At the DFT (PBEsol) level, C2MoTi (R3m) shows an energy of formation of -0.6 eV per atom.
According to r2SCAN meta-GGA, FeNbV (Imma) (remark: doubtful: a missing or small moment may come from starting with too little spin, or none) has an energy of formation of 0.0 eV per atom.
According to r²SCAN0, BeMgTe4Zn2 (P-42m) has an energy of mixing from BeZn3Te4 and BeMg3Te4 in the P-43m structure of 12.23 meV/atom.
At the r²SCAN+rVV10 level, AlCo4Nb (F-43m) shows a density of states within about 0.2 eV of the Fermi level of 1.164 states/eV per atom.
According to OFR2, Al3LaSi (I4mm) (in the LaGaAl3 lattice) has a density of states within about 0.2 eV of the Fermi level of 0.420 states/eV per atom.
At the DFT (PBEsol) level, Hf2PdCu3 (P4mm) shows an energy of formation of -0.3 eV per atom.
According to r²SCAN+rVV10, FeRuSi2 (P4/mmm) (remark: doubtful: it includes the strain energy of another functional's geometry) has an energy of mixing from FeSi and RuSi in the Pm-3m structure of 78.10 meV/atom.
According to PET-OMat-S (machine-learned potential), IrNbO9W (P3m1) has a lowest optical phonon at the zone centre (negative if imaginary) of 117.6 cm⁻¹.